First-principles data

We ran PBEsol on tetragonal Zr4NbGa3 [I4/mmm] and found that its reflectivity at 589 nm is 61.88 %, its 589 nm refractive index is 4.296, its extinction coefficient κ (λ = 589 nm) is 4.127, its 193 nm refractive index is 1.189 and its extinction coefficient κ (λ = 193 nm) is 2.289.
We ran r²SCAN-L on tetragonal Ni3AlSn2 [P4/mmm] (at 2.5 GPa) and found that its reflectivity at 589 nm is 54.30 %, its 589 nm refractive index is 2.603, its extinction coefficient κ (λ = 589 nm) is 3.131, its 193 nm refractive index is 1.191 and its extinction coefficient κ (λ = 193 nm) is 2.646.
We ran HSE06 on trigonal Bi2SiN2O2 [P-3m1] and found that its reflectivity at 589 nm is 25.11 %, its 589 nm refractive index is 3.008, its extinction coefficient κ (λ = 589 nm) is 0.045, its 193 nm refractive index is 2.075 and its extinction coefficient κ (λ = 193 nm) is 1.660.
We ran v2-sregTM on In6PSb5 [Pmmm] (remark: doubtful) and found that its reflectivity at 589 nm is 73.21 %, its 589 nm refractive index is 3.002, its extinction coefficient κ (λ = 589 nm) is 5.367 and its extinction coefficient κ (λ = 193 nm) is 2.025.
We ran rSCAN on trigonal Sc2Zr3N4 [P-3m1] and found that its reflectivity at 589 nm is 39.42 %, its 589 nm refractive index is 1.586, its extinction coefficient κ (λ = 589 nm) is 1.945, its 193 nm refractive index is 2.232 and its extinction coefficient κ (λ = 193 nm) is 1.641.
We ran PBEsol on orthorhombic IrB2 [Pmmn] (at 20 GPa) and found that its reflectivity at 589 nm is 56.32 %, its 589 nm refractive index is 2.258, its extinction coefficient κ (λ = 589 nm) is 3.172, its 193 nm refractive index is 2.346 and its extinction coefficient κ (λ = 193 nm) is 1.744.
We ran r²SCAN on Ti7Ru [I4/mmm] and found that its reflectivity at 589 nm is 56.85 %, its 589 nm refractive index is 3.310, its extinction coefficient κ (λ = 589 nm) is 3.479, its 193 nm refractive index is 0.947 and its extinction coefficient κ (λ = 193 nm) is 1.924.
We ran r²SCAN on orthorhombic Sc2MnTeO8 [Cmmm] (no spin) (remark: doubtful: two programs disagree under PBEsol) and found that its reflectivity at 589 nm is 30.07 %, its 589 nm refractive index is 3.072, its extinction coefficient κ (λ = 589 nm) is 0.995 and its 193 nm refractive index is 2.362.
We ran PBEsol on tetragonal Ti2Co3Ni2Al3 [P4mm] (at 2 GPa) and found that its reflectivity at 589 nm is 49.87 %, its 589 nm refractive index is 3.153, its extinction coefficient κ (λ = 589 nm) is 2.813, its 193 nm refractive index is 1.535 and its extinction coefficient κ (λ = 193 nm) is 2.280.
We ran r²SCAN on tetragonal Hf6Ga2Ge [P4/mmm] and found that its reflectivity at 589 nm is 56.73 %, its 589 nm refractive index is 3.976, its 193 nm refractive index is 1.441 and its extinction coefficient κ (λ = 193 nm) is 2.261.
When tetragonal CaRuPtSi2 [I-4m2] is calculated with TM, the reflectivity at 589 nm is 53.84 %, the 589 nm refractive index is 2.701, the extinction coefficient κ (λ = 589 nm) is 3.116, the 193 nm refractive index is 1.865 and the extinction coefficient κ (λ = 193 nm) is 1.761.
We ran MS-PBEl on tetragonal Zr2GePTe2 [P-4m2] and found that its reflectivity at 589 nm is 44.09 %, its 589 nm refractive index is 4.068, its extinction coefficient κ (λ = 589 nm) is 1.848, its 193 nm refractive index is 1.517 and its extinction coefficient κ (λ = 193 nm) is 2.311.
When GaBSbAs [Pmm2] is calculated with TPSS, the reflectivity at 589 nm is 41.16 %, the 589 nm refractive index is 4.387, the extinction coefficient κ (λ = 589 nm) is 0.895, the 193 nm refractive index is 1.067 and the extinction coefficient κ (λ = 193 nm) is 2.663.
We ran r²SCAN on orthorhombic Ba2CuO3 [Immm] and found that its reflectivity at 589 nm is 12.99 %, its 589 nm refractive index is 2.111, its extinction coefficient κ (λ = 589 nm) is 0.162, its 193 nm refractive index is 2.095 and its extinction coefficient κ (λ = 193 nm) is 0.587.
When YZn2O6 [P-31m] is calculated with r²SCAN (remark: doubtful: two programs disagree under PBEsol), the reflectivity at 589 nm is 58.94 %, the 589 nm refractive index is 1.368 and the 193 nm refractive index is 1.482.
We ran MS-B86bl on orthorhombic Ti3IrPd2Ge2Si [Amm2] and found that its reflectivity at 589 nm is 48.44 %, its 589 nm refractive index is 3.510, its extinction coefficient κ (λ = 589 nm) is 2.625, its 193 nm refractive index is 1.742 and its extinction coefficient κ (λ = 193 nm) is 2.109.